Computed values

When ZrCoAl in #62 is calculated with r2SCAN, the Im ε$_{inter}$ at ħω = 3 eV is 16 and the Im ε$_{inter}$ at ħω = 5 eV is 7.5.
We ran r2SCAN on WMo14Al in P4/mmm and found that its Im ε$_{inter}$ at ħω = 3 eV is 27 and its Im ε$_{inter}$ at ħω = 5 eV is 19.
We ran r2SCAN on V$_{12}$Al$_3$C$_8$ in #193 and found that its Im ε$_{inter}$ at ħω = 3 eV is 15 and its Im ε$_{inter}$ at ħω = 5 eV is 14.
When SrAuZn in #62 is calculated with r2SCAN, the Im ε$_{inter}$ at ħω = 0.5 eV is 67, the Im ε$_{inter}$ at ħω = 0.75 eV is 42, the Im ε$_{inter}$ at ħω = 1 eV is 22, the Im ε$_{inter}$ at ħω = 1.25 eV is 14, the Im ε$_{inter}$ at ħω = 1.5 eV is 13 and the Im ε$_{inter}$ at ħω = 2 eV is 14.
When Zr$_5$Ni$_2$Rh in #140 is calculated with r2SCAN, the Im ε$_{inter}$ at ħω = 0.5 eV is 101, the Im ε$_{inter}$ at ħω = 0.75 eV is 80, the Im ε$_{inter}$ at ħω = 1 eV is 54, the Im ε$_{inter}$ at ħω = 1.25 eV is 44, the Im ε$_{inter}$ at ħω = 1.5 eV is 30 and the Im ε$_{inter}$ at ħω = 2 eV is 22.
When MgV$_6$Ge$_6$ in #191 is calculated with r2SCAN, the Im ε$_{inter}$ at ħω = 0.5 eV is 72, the Im ε$_{inter}$ at ħω = 0.75 eV is 58, the Im ε$_{inter}$ at ħω = 1 eV is 32, the Im ε$_{inter}$ at ħω = 1.25 eV is 26, the Im ε$_{inter}$ at ħω = 1.5 eV is 22 and the Im ε$_{inter}$ at ħω = 2 eV is 18.
When Er5Si3C in P63/mcm is calculated with r2SCAN, the Im ε$_{inter}$ at ħω = 3 eV is 13 and the Im ε$_{inter}$ at ħω = 5 eV is 8.0.
When Ni$_4$PdAl$_5$ in #123 is calculated with r2SCAN, the Im ε$_{inter}$ at ħω = 0.5 eV is 26, the Im ε$_{inter}$ at ħω = 0.75 eV is 6.8, the Im ε$_{inter}$ at ħω = 1 eV is 3.6, the Im ε$_{inter}$ at ħω = 1.25 eV is 3.2, the Im ε$_{inter}$ at ħω = 1.5 eV is 3.8 and the Im ε$_{inter}$ at ħω = 2 eV is 5.3.
We ran r2SCAN on MgPd12Al3 in P4/mmm and found that its Im ε$_{inter}$ at ħω = 0.5 eV is 65, its Im ε$_{inter}$ at ħω = 0.75 eV is 38, its Im ε$_{inter}$ at ħω = 1 eV is 29, its Im ε$_{inter}$ at ħω = 1.25 eV is 23, its Im ε$_{inter}$ at ħω = 1.5 eV is 22 and its Im ε$_{inter}$ at ħω = 2 eV is 28.
When Ca4In3Si in Pmm2 is calculated with r2SCAN, the Im ε$_{inter}$ at ħω = 0.5 eV is 9.8, the Im ε$_{inter}$ at ħω = 0.75 eV is 7.9, the Im ε$_{inter}$ at ħω = 1 eV is 9.3, the Im ε$_{inter}$ at ħω = 1.25 eV is 10, the Im ε$_{inter}$ at ħω = 1.5 eV is 20 and the Im ε$_{inter}$ at ħω = 2 eV is 19.
When NiPd$_2$Te$_2$ in #72 is calculated with r2SCAN, the Im ε$_{inter}$ at ħω = 0.5 eV is 81, the Im ε$_{inter}$ at ħω = 0.75 eV is 45, the Im ε$_{inter}$ at ħω = 1 eV is 40, the Im ε$_{inter}$ at ħω = 1.25 eV is 28, the Im ε$_{inter}$ at ħω = 1.5 eV is 22 and the Im ε$_{inter}$ at ħω = 2 eV is 18.
When YThOsGa in Amm2 is calculated with r2SCAN, the Im ε$_{inter}$ at ħω = 0.5 eV is 56, the Im ε$_{inter}$ at ħω = 0.75 eV is 48, the Im ε$_{inter}$ at ħω = 1 eV is 36, the Im ε$_{inter}$ at ħω = 1.25 eV is 37, the Im ε$_{inter}$ at ħω = 1.5 eV is 36 and the Im ε$_{inter}$ at ħω = 2 eV is 22.
We ran r2SCAN on PdPt$_4$Zn$_2$ in #166 and found that its Im ε$_{inter}$ at ħω = 0.5 eV is 55, its Im ε$_{inter}$ at ħω = 0.75 eV is 45, its Im ε$_{inter}$ at ħω = 1 eV is 49, its Im ε$_{inter}$ at ħω = 1.25 eV is 32, its Im ε$_{inter}$ at ħω = 1.5 eV is 25 and its Im ε$_{inter}$ at ħω = 2 eV is 18.
We ran r2SCAN on Co$_2$GeS$_4$ in #227 and found that its Im ε$_{inter}$ at ħω = 0.5 eV is 38, its Im ε$_{inter}$ at ħω = 0.75 eV is 19, its Im ε$_{inter}$ at ħω = 1 eV is 11, its Im ε$_{inter}$ at ħω = 1.25 eV is 9.6, its Im ε$_{inter}$ at ħω = 1.5 eV is 9.4 and its Im ε$_{inter}$ at ħω = 2 eV is 12.
When alpha′-Ag$_3$In is calculated with r2SCAN, the Im ε$_{inter}$ at ħω = 0.5 eV is 17, the Im ε$_{inter}$ at ħω = 0.75 eV is 26, the Im ε$_{inter}$ at ħω = 1 eV is 20, the Im ε$_{inter}$ at ħω = 1.25 eV is 17, the Im ε$_{inter}$ at ħω = 1.5 eV is 18 and the Im ε$_{inter}$ at ħω = 2 eV is 6.9.
We ran r2SCAN on Ag4InGa in Cmcm and found that its Im ε$_{inter}$ at ħω = 3 eV is 8.7 and its Im ε$_{inter}$ at ħω = 5 eV is 3.0.